With r2SCAN+rVV10, we obtain for P2₁/c SrNb₂O₆(010) grown on Fm3̄m CaF₂(110) an interface separation energy of 0.877 J m⁻², a closest atomic contact across the interface of 2.24 Å and an interface dipole Δ of 0.867 eV. Calculations on P4₂/nmc ZrO₂(001) grown on I222 Ag₂BaSnS₄(001) with r2SCAN+rVV10 yield an interface separation energy of 0.504 J m⁻², a closest atomic contact across the interface of 2.45 Å and an interface dipole Δ of 0.422 eV. With r2SCAN+rVV10, we obtain for F4̄3m CdS(111)B grown on P6₃/mmc CaIn₂P₂(0001), coincidence cell 3 an interface separation energy of 1.46 J m⁻², a closest atomic contact across the interface of 2.46 Å and an interface dipole Δ of 1.79 eV. Calculations on F4̄3m InSb(110) grown on Fm3̄m HgF₂(110) with r2SCAN+rVV10 yield an interface separation energy of 1.57 J m⁻², a closest atomic contact across the interface of 1.99 Å and an interface dipole Δ of -0.762 eV.